With transition-state theory on HSE06-D3(BJ)//r²SCAN+rVV10, we obtain for the reaction [C5H9O2]* + Ru(EtCp)2 → EtCp* + [C5H9O2]Ru(EtCp) (Ru(EtCp)2 = bis(ethylcyclopentadienyl)ruthenium) at a full inhibitor layer of pivalic acid (bound by tBuCOOH + OH* → C5H9O2* + H2O; 2.8 per nm²), less one molecule per cell, on amorphous SiO2 with 4.1 OH per nm² (1.45 nm² cell, gas at 10 Pa) (remark: not checked against measurements; from a constrained structure, not a true saddle; one patch of a glass that a learned potential made; the final products' energy is unknown; the slab has a lower form; with estimated vibrations) a lg(r$_{net}$ / s⁻¹) per site, competing pathways excluded, T = 150 °C of -57.3, a lg(r$_{net}$ / s⁻¹) per site, competing pathways excluded, T = 250 °C of -47.0 and a lg(r$_{net}$ / s⁻¹) per site, competing pathways excluded, T = 350 °C of -40.0.
With transition-state theory on rev-vdW-DF2//r²SCAN+rVV10, we obtain for the reaction N-H* + IiPr → N* and (IiPr·H)* (IiPr = 1,3-diisopropylimidazol-2-ylidene) on non-crystalline Si$_3$N$_4$ with 4.3 surface NH$_2$ and 4.3 surface NH per square nanometer (2.33 nm² surface unit cell, gas-phase pressure of 10 Pa) (remark: this method missed its lab check on sticking probabilities; its edge-sharing tetrahedra may be unusually reactive; one patch of a glass that a learned potential made; the product can fall back, so it assumes a further step that takes 1 s; the slab has a lower form) a lg(r$_{net}$ / s⁻¹) per site, competing pathways excluded, T = 150 °C of -6.6, a lg(r$_{net}$ / s⁻¹) per site, competing pathways excluded, T = 250 °C of -8.0, a lg(r$_{net}$ / s⁻¹) per site, competing pathways excluded, T = 350 °C of -9.0 and a lg(r$_{net}$ / s⁻¹) per site, competing pathways excluded, T = 450 °C of -9.6.
Calculations on the reaction O-[C3H7Cl2Si]* + MoCl5 → O-MoCl4* + [C3H7Cl2Si]Cl at a full inhibitor layer of trichloro(propyl)silane (bound by Si(nPr)Cl3 + H* → SiC3H7Cl2* + HCl; 2.7 per nm²) on amorphous Al$_2$O$_3$ surface with an OH density of 7.2 nm⁻² (1.11 nm² surface unit cell, gas-phase pressure of 10 Pa) with transition-state theory on optB88-vdW//r²SCAN+rVV10 (remark: not checked against measurements; one patch of a glass that a learned potential made; the slab has a lower form; with estimated vibrations) yield a lg(r$_{net}$ / s⁻¹) per site, competing pathways excluded, T = 250 °C of -9.2, a lg(r$_{net}$ / s⁻¹) per site, competing pathways excluded, T = 400 °C of -7.6 and a lg(r$_{net}$ / s⁻¹) per site, competing pathways excluded, T = 550 °C of -6.6.
With transition-state theory on optB88-vdW//r²SCAN+rVV10, we obtain for the reaction MoOF4 → MoF4* + O* at a full inhibitor layer of acetylacetone (enol) (bound by Hacac → C5H7O2* + ½ H2; 2.7 per nm²), less one molecule per cell, on clean (110) facet of W (1.48 nm² surface unit cell, gas-phase pressure of 10 Pa) (remark: not checked against measurements; its electronic state is in doubt; with estimated vibrations) a lg(r$_{net}$ / s⁻¹) per site, competing pathways excluded, T = 250 °C of 4.2, a lg(r$_{net}$ / s⁻¹) per site, competing pathways excluded, T = 400 °C of 4.0 and a lg(r$_{net}$ / s⁻¹) per site, competing pathways excluded, T = 550 °C of 3.6.